HSE06@PBE predicts that wurtzite CdS (P63mc) (sheared by +6.75% between the [11-20] and [0001] axes) has a calculated band-gap energy of 1.86 eV. In the lab, unstrained CdS (P63mc) shows a band gap of 2.4 eV (295 K).